Compound & Case & Method & Residual S vacancy count & Residual W vacancy count & Residual misplaced atom count (interstitial, shifted or anti-site) & Number of atoms relocated to another lattice site of their own species & Final PKA distance d$_{final}$ from its starting site [Å] \\
\hline
WS$_{2}$ & struck S lattice atom, 2H polytype, bonded to 3 W, 150-atom supercell at 0 K, r2SCAN+rVV10 lattice, recoil along [0.8 -1 0.2 -0.14], 60° off a bond direction, passing 1.4 Å from the S atom 2.8 Å ahead, single trajectory at 14.3 eV recoil & r2SCAN molecular dynamics & 1 & 0.00 & 1 & 0.00 & 5.0 \\